Computed values

## As2 Ca1 Cd2(11-20) surface (P-3m1), 4.5 Å film
CHGNet 0.3.0 (machine-learned potential) results
surface energy σ: 0.28 J/m²

## low cristobalite (SiO2), (001) surface plane, 7.0 Å film
LDA results
remark: doubtful: it includes the strain energy of another functional's geometry
surface energy σ: 2.29 J/m²
lab value: SiO2 (phase not stated): mean surface energy 0.287 J/m²

## loellingite FeAs2(100) surface, 15.8 Å film
SCAN results
remark: doubtful: it includes the strain energy of another functional's geometry
surface energy σ: 2.37 J/m²

## C2 Cr1 Mo1(10-10) surface (P-3m1), 9.7 Å film
r²SCAN results
remark: doubtful: it includes the strain energy of another functional's geometry
surface energy σ: 2.27 J/m²

## O2 Rh1 S2 W1(010) surface (Cmmm), 4.0 Å film
PBE results
remark: doubtful: it includes the strain energy of another functional's geometry
surface energy σ: 1.24 J/m²

## zinc blende CdSe(110) surface (F-43m), 10.7 Å film
bond-order (force field) results
surface energy σ: 0.75 J/m²

## Ta(110) surface (Im-3m), 16.4 Å film
PW91 results
remark: doubtful: it includes the strain energy of another functional's geometry
surface energy σ: 2.27 J/m²
lab value: Ta (Im-3m): mean surface energy 2.5 J/m² (at the melting point)

## 4H-Ag(0001) surface (P63/mmc), 16.3 Å film
MEAM (force field) results
surface energy σ: 0.83 J/m²
lab value: Ag (Fm-3m): mean surface energy 1.14 J/m²